compound, symmetry, system, functional, remark, result
MnRh2Al3(110) slab, P4/mmm, 8.3 Å thick, r2SCAN meta-GGA, -, density of states within about 0.2 eV of the Fermi level 0.550 states/eV per atom; spin polarisation near the Fermi level -13.66 %; largest spin moment on one atom 3.965 μB
LaRhNiAl2(100) slab, P4/nmm, 6.4 Å thick, r2SCAN+rVV10, doubtful, density of states within about 0.2 eV of the Fermi level 0.714 states/eV per atom
V8Ir, I4/mmm, -, r2SCAN meta-GGA, -, density of states within about 0.2 eV of the Fermi level 1.093 states/eV per atom
AlB2-type tantalum diboride(10-11) slab, P6/mmm, 12.4 Å thick, r2SCAN+SOC, -, density of states within about 0.2 eV of the Fermi level 0.219 states/eV per atom
MgAu2Sn(110) slab, Fm-3m, 7.1 Å thick, HSE06 hybrid DFT, doubtful, density of states within about 0.2 eV of the Fermi level 0.254 states/eV per atom
CrRh5, P-62m, "(10-10) surface, 16.0 Å film", HSE06 hybrid DFT, -, density of states within about 0.2 eV of the Fermi level 0.887 states/eV per atom
Ag2InSe2S(010) slab, Cc, 6.2 Å thick, r2SCAN+D3(BJ)-ATM, -, density of states within about 0.2 eV of the Fermi level 0.785 states/eV per atom
Au2SiTe4, -, "(101) film, thickness: approx. 10 Å, indexing: ordered cell", MVS, -, density of states within about 0.2 eV of the Fermi level 0.592 states/eV per atom
Mo4C3, R3m, -, HSE12, -, density of states within about 0.2 eV of the Fermi level 0.341 states/eV per atom
MgLaNi2Ga2, P-3m1, "(11-20) surface, 8.4 Å film", vdW-DF-C09, -, density of states within about 0.2 eV of the Fermi level 0.766 states/eV per atom
ZrNiBi, F-43m, -, HSE06 hybrid DFT, -, density of states within about 0.2 eV of the Fermi level 0.469 states/eV per atom; mean Fermi velocity 6.156 10⁵ m/s
Pd8Au2Te(100) slab, C2/m, 6.9 Å thick, r2SCAN+SOC, -, density of states within about 0.2 eV of the Fermi level 0.748 states/eV per atom
Ca2AgGaN(001) slab, P21/m, 22.1 Å thick, HSE12s, -, density of states within about 0.2 eV of the Fermi level 0.253 states/eV per atom
MgPdF4, -, "(010) film, thickness ≈ 13 Å, indexed as {110} in the underlying tetragonal cell, Cl substituted for the outermost F", SG4, -, density of states within about 0.2 eV of the Fermi level 0.770 states/eV per atom
Sc2MoMn, P4mm, -, r2SCAN+rVV10, -, density of states within about 0.2 eV of the Fermi level 0.922 states/eV per atom; mean Fermi velocity 2.247 10⁵ m/s
CoPt2Ni2Si4(11-20) slab, P3m1, 3.9 Å thick, HISS, -, density of states within about 0.2 eV of the Fermi level 0.348 states/eV per atom